{"formula": "borophosphosilicate glass (BPSG) with 3 B and 2 P atoms per 14 Si atoms (Si28B6P4O75 cell)", "case": "reaction Si-O + HF → Si-F + H-O of one molecule with one Si-O bond, breaking one 1.61 Å bond picked to give a low-energy product, where the target Si has 4 bonds to O and the outgoing O has 1 to B and 1 to Si, meeting at 130°", "xc": "r²SCAN+rVV10", "remark": "this method missed its lab check on reaction energies; the glass is a bond-switching model", "ΔGr (T = 25 °C, pi = 1 bar for every gas) [eV]": -0.25, "ΔGr (T = 400 °C, pi = 1 bar for every gas) [eV]": 0.30, "ΔGr (T = 900 °C, pi = 1 bar for every gas) [eV]": 1.00}
{"formula": "H-containing amorphous SiBCN (8 at.% H, simulated as Si28B24N54C8H10)", "case": "reaction Si-C + NH3 → Si-NH2 + H-C of one molecule with one Si-C bond, at one 1.93 Å Si–C linkage selected for a low-energy saddle point, target Si bonded to 3 N and 1 C, leaving C to 2 B and 2 Si, with Si–C–X angles of 95°, 112° and 129°", "xc": "r²SCAN+rVV10", "remark": "this method missed its lab check on reaction energies; the glass is a bond-switching model; this glass's gap and easiest reactions may be those of defects", "ΔGr (T = 25 °C, pi = 1 bar for every gas) [eV]": -0.01, "ΔGr (T = 400 °C, pi = 1 bar for every gas) [eV]": 0.63, "ΔGr (T = 900 °C, pi = 1 bar for every gas) [eV]": 1.45}
{"formula": "hydrogenated amorphous silicon-carbon alloy (a-SiC:H) with 42 at.% H (model composition Si40C44H60)", "case": "reaction Si-Si + HF → Si-F + H-Si of one molecule with one Si-Si bond, for cleavage of one typical 2.21 Å bond between the Si under attack (bound to 1 H, 2 C, 1 Si) and the departing Si (bound to 3 C, 1 Si, at 88°, 100° and 115° to that bond)", "xc": "r²SCAN+rVV10", "remark": "this method missed its lab check on reaction energies; the glass is a bond-switching model; other bonds change too; the attacked bond doesn't fully break", "ΔGr (T = 25 °C, pi = 1 bar for every gas) [eV]": 0.38, "ΔGr (T = 400 °C, pi = 1 bar for every gas) [eV]": 0.97, "ΔGr (T = 900 °C, pi = 1 bar for every gas) [eV]": 1.74}
{"formula": "Si4O5N2 glass", "case": "reaction Si-O + H2O → Si-OH + H-O of one molecule with one Si-O bond, attack on Si bonded to 3 O and 1 N, cleaving one typical 1.61 Å bond to O that bridges 2 Si at 149°", "xc": "r²SCAN+rVV10", "remark": "this method missed its lab check on reaction energies; a learned potential made the glass; other bonds change too", "ΔGr (T = 25 °C, pi = 1 bar for every gas) [eV]": 1.69, "ΔGr (T = 400 °C, pi = 1 bar for every gas) [eV]": 2.34, "ΔGr (T = 900 °C, pi = 1 bar for every gas) [eV]": 3.17}
{"formula": "hydrogenated amorphous silicon carbonitride (a-SiCN:H, 39 at.% H, Si36N22C28H54 cell)", "case": "reaction Si-CH3 + NH3 → Si-NH2 + CH4 of one molecule with one Si-CH3 bond, at one 1.87 Å Si–C linkage selected for a low-energy saddle point, target Si bonded to 2 N and 2 C, leaving C to 3 H and 1 Si, with Si–C–X angles of 109°, 110° and 114°", "xc": "r²SCAN+rVV10", "remark": "this method missed its lab check on reaction energies; the glass is a bond-switching model", "ΔG of reaction with the byproduct outgassed at 25 °C, 1 bar per gas [eV]": -0.88, "ΔG of reaction with the byproduct outgassed at 400 °C, 1 bar per gas [eV]": -0.84, "ΔG of reaction with the byproduct outgassed at 900 °C, 1 bar per gas [eV]": -0.79}
{"formula": "porous low-k organosilicate glass (SiCOH) with two methyl groups per three Si atoms (simulated as Si27C18O45H54)", "case": "reaction Si-CH3 + HCl → Si-Cl + CH4 of one molecule with one Si-CH3 bond, at one 1.84 Å bond picked for a low transition state, with the attacked Si bonded to O at 1.62, O at 1.62, O at 1.63 and C at 1.84 Å, and the leaving C to 3 H and 1 Si at angles of 111°, 111° and 112° to the bond", "xc": "r²SCAN+rVV10", "remark": "this method missed its lab check on reaction energies; the glass is a bond-switching model", "ΔG of reaction with the byproduct outgassed at 25 °C, 1 bar per gas [eV]": -0.96, "ΔG of reaction with the byproduct outgassed at 400 °C, 1 bar per gas [eV]": -0.90, "ΔG of reaction with the byproduct outgassed at 900 °C, 1 bar per gas [eV]": -0.79}
{"formula": "Si22C22O33H66 supercell representing low-k OSG (SiCOH) with one terminal methyl per Si", "case": "reaction Si-O + HBr → Si-Br + H-O of one molecule with one Si-O bond, at one 1.64 Å bond picked for a low transition state, with the attacked Si bonded to O at 1.61, O at 1.64, O at 1.64 and C at 1.84 Å, and the leaving O to 2 Si at an angle of 127° to the bond", "xc": "r²SCAN+rVV10", "remark": "this method missed its lab check on reaction energies; the glass is a bond-switching model", "ΔGr (T = 25 °C, pi = 1 bar for every gas) [eV]": 0.76, "ΔGr (T = 400 °C, pi = 1 bar for every gas) [eV]": 1.30, "ΔGr (T = 900 °C, pi = 1 bar for every gas) [eV]": 1.99}
{"formula": "H-containing amorphous SiOCN (11 at.% H, simulated as Si40O40N18C10H14)", "case": "reaction Si-O + H2O → Si-OH + H-O of one molecule with one Si-O bond, attack on Si bonded to 3 O and 1 N, cleaving one typical 1.62 Å bond to O that bridges 2 Si at 120°", "xc": "r²SCAN+rVV10", "remark": "this method missed its lab check on reaction energies; the glass is a bond-switching model; the attacked bond doesn't fully break", "ΔGr (T = 25 °C, pi = 1 bar for every gas) [eV]": 1.50, "ΔGr (T = 400 °C, pi = 1 bar for every gas) [eV]": 2.13, "ΔGr (T = 900 °C, pi = 1 bar for every gas) [eV]": 2.92}
{"formula": "Ta2O5 glass", "case": "reaction Ta-O + H2O → Ta-OH + H-O of one molecule with one Ta-O bond, scission of a representative 2.05 Å bond, with 6 O around the attacked tantalum and 3 Ta around the leaving oxygen, whose other bonds lie 108° and 124° from it", "xc": "r²SCAN+rVV10", "remark": "this method missed its lab check on reaction energies; a learned potential made the glass; other bonds change too; the search is unsure in glasses with a metal; the attacked bond doesn't fully break", "ΔGr (T = 25 °C, pi = 1 bar for every gas) [eV]": 0.48, "ΔGr (T = 400 °C, pi = 1 bar for every gas) [eV]": 1.16, "ΔGr (T = 900 °C, pi = 1 bar for every gas) [eV]": 2.05}
{"formula": "sp²-hybridized amorphous BN", "case": "reaction B-N + H2 → B-H + H-N of one molecule with one B-N bond, scission of a representative 1.44 Å bond, with 3 N around the attacked boron and 3 B around the leaving nitrogen, whose other bonds lie 110° and 119° from it", "xc": "r²SCAN+rVV10", "remark": "this method missed its lab check on reaction energies; the glass is a bond-switching model", "ΔGr (T = 25 °C, pi = 1 bar for every gas) [eV]": 1.07, "ΔGr (T = 400 °C, pi = 1 bar for every gas) [eV]": 1.57, "ΔGr (T = 900 °C, pi = 1 bar for every gas) [eV]": 2.24}
{"formula": "Si2N2O glass", "case": "reaction Si-O + HF → Si-F + H-O of one molecule with one Si-O bond, scissile bond 1.68 Å, one site picked for low product energy, Si reaction center bound to 3 O and 1 N, departing O bound to 2 Si at 89° from the scissile bond", "xc": "r²SCAN+rVV10", "remark": "this method missed its lab check on reaction energies; a learned potential made the glass; other bonds change too; the molecule splits at another bond first", "ΔGr (T = 25 °C, pi = 1 bar for every gas) [eV]": -0.84, "ΔGr (T = 400 °C, pi = 1 bar for every gas) [eV]": -0.26, "ΔGr (T = 900 °C, pi = 1 bar for every gas) [eV]": 0.48}
{"formula": "phosphosilicate glass with one P to eight Si (modelled as Si32P4O74)", "case": "reaction P-O + NH3 → P-NH2 + H-O of one molecule with one P-O bond, at one 1.57 Å bond picked as typical, with the attacked P bonded to 4 O, and the leaving O to 1 P and 1 Si at an angle of 134° to the bond", "xc": "r²SCAN+rVV10", "remark": "this method missed its lab check on reaction energies; the glass is a bond-switching model; other bonds change too", "ΔGr (T = 25 °C, pi = 1 bar for every gas) [eV]": 0.76, "ΔGr (T = 400 °C, pi = 1 bar for every gas) [eV]": 1.38, "ΔGr (T = 900 °C, pi = 1 bar for every gas) [eV]": 2.16}